First-principles data

r2SCAN+rVV10 predicts that C26H30Co2N16O6 (P-1) has an electron mass (at 14° from b) of 6.5 m_e and an electron mass (at 2° from a) of 29 m_e.
r2SCAN+rVV10 gives UOBr2 (Cm) a hole mass within layers of 5.6 m_e, a hole density of states mass of 9.5 m_e, an effective density of valence states at 300 K of 7.4e+20 per cm³, a distance to the next valence band of its spin of 0.00 eV and a distance to the valence top of the other spin of 1.46 eV.
r2SCAN+U predicts that Bi2CoPdO6 (P2_1/c) has a bulk modulus of 105 GPa.
r2SCAN gives ordered LaIn0.5Al0.5 (Imm2) a formation energy of -0.53 eV/atom.
r2SCAN gives CuCoSiS4 (Imma) a hole mass (along b) of 0.63 m_e, a hole mass (along c) of 0.81 m_e and a hole mass (along a) of 2.3 m_e.
r2SCAN predicts that ZrSnF6 (Fm-3m) has a mean Bader charge (Zr) of 2.89 e, a mean Bader charge (Sn) of 1.75 e and a mean Bader charge (F) of -0.77 e.
r2SCAN predicts that MgPt9Al2 (P4/mmm) has an interband ε2 (0.5 eV) of 46, an interband ε2 (0.75 eV) of 32, an interband ε2 (1 eV) of 29, an interband ε2 (1.25 eV) of 27, an interband ε2 (1.5 eV) of 24 and an interband ε2 (2 eV) of 31.
r2SCAN+rVV10 gives InGa2Cl7 (Pna2_1) a nearest neighbours (Ga–Cl) of 2.15 Å and a nearest neighbours (In–Cl) of 3.10 Å.